{"formula": "clean c-TaN(100), distorted", "case": "reaction aniline → C6H6N* + H* (by C-H scission, on the surface's metal atoms), 1.54 nm² cell", "xc": "r²SCAN+rVV10", "remark": "a structure isn't fully relaxed; its electronic state is in doubt; the ideal slab's distortion is peculiar to this cell", "C-H distance at the transition state (a bond that the reaction breaks) [Å]": 1.47, "lower bound on the transition state's imaginary frequency [cm-1]": 817, "zero-point correction to the transition-state energy (relative to the separated reactants) [eV]": -0.13}